DFT results

Task: estimate the hybrid DFT (HSE06) result for a Sr–vacancy defect pair (Sr_{Hf}–V_{O}) in ordered Hf₀.₅Zr₀.₅O₂ [Pc, no. 7] (polar orthorhombic phase, Hf and Zr in alternate (001) planes, charge +1, spin 1/2, on the O site with 2 Hf and 1 Zr at a mean 2.11 Å, about C1 symmetry, nucleus: Zr with 7 O at 2.07 to 2.26 Å, 2.07 Å from the atom with the most spin) (remark: this charge is never the stable one).
Answer: ⁹¹Zr nuclear quadrupole coupling constant (NQCC) -26.4 MHz, EFG asymmetry parameter η 0.79, ∫(ρ↑ − ρ↓) dV over the atom's Voronoi cell -0.007 electrons, spin-up minus spin-down s occupation in the atom's PAW sphere -0.002 electrons and d-orbital spin population in the atom's PAW sphere -0.006 electrons

Task: estimate the hybrid DFT (HSE06) result for a Ti–O defect pair (Ti_{Zr}–Oᵢ) in monoclinic zirconium oxide [P2₁/c, no. 14] (charge -1, spin 1/2, about C1 symmetry, nucleus: Zr with 8 O at 2.07 to 2.36 Å, 2.2 Å from the atom with the most spin) (remark: this charge is never the stable one).
Answer: ⁹¹Zr nuclear quadrupole coupling constant (NQCC) 18.3 MHz, EFG asymmetry parameter η 0.25, ∫(ρ↑ − ρ↓) dV over the atom's Voronoi cell -0.014 electrons, spin-up minus spin-down s occupation in the atom's PAW sphere -0.003 electrons, integrated p spin density inside the atomic PAW sphere -0.001 electrons and d-orbital spin population in the atom's PAW sphere -0.010 electrons

Q: What does hybrid DFT (HSE06) give for an Al–vacancy defect pair (Al_{Si}–V_{O}) in zirconium orthosilicate [I4₁/amd, no. 141] (charge +2, spin 1/2, about C1 symmetry, nucleus: Zr with 8 O at 2.10 to 2.28 Å, 2.24 Å from the atom with the most spin)?
A: The ⁹¹Zr nuclear quadrupole coupling constant (NQCC) is 10.2 MHz, the EFG asymmetry parameter η is 0.73, the ∫(ρ↑ − ρ↓) dV over the atom's Voronoi cell is -0.012 electrons, the spin-up minus spin-down s occupation in the atom's PAW sphere is -0.002 electrons, the integrated p spin density inside the atomic PAW sphere is -0.001 electrons and the d-orbital spin population in the atom's PAW sphere is -0.009 electrons.